Crystal, Symmetry, Case, Theory, Calculated E_gap [eV]
IrRhCoAl3(110), "P4mm, #99", film 6.2 angstroms in thickness, HSEsol, 0.00
Pd8AgZn2, -, "thin (010)-oriented layer, thickness: approx. 10 Å, indexing: ordered cell", r2SCAN, 0.00
CaAu2In2(100), "I4/mmm, #139", film 8.6 angstroms in thickness, HSE06, 0.00
CoPd2, I4/mmm, "(001) surface, 5.5 Å film", HSE06, 0.00
LaPtPdAl2(100), "P4/nmm, #129", film 6.5 angstroms in thickness, HSE06, 0.00
Pt3NiO8, "R-3m, #166", "free-standing 2D crystal, 2L", HISS, 2.65
Sc2WBiO8, "Cmmm, #65", -, r2SCAN, 0.00
CrIr, "P4/mmm, #123", -, LDA (VWN), 0.00